First-principles data

formula & space group & system & method & refractive index at 589 nm including excitonic effects & measured \\
\hline
cubic BeTe & F-43m & +3.38% shear, axes [110] and [001] & HSE06+BSE & 3.000 & unstrained BeTe (F-43m): refractive index = 2.65 (at 589 nm) \\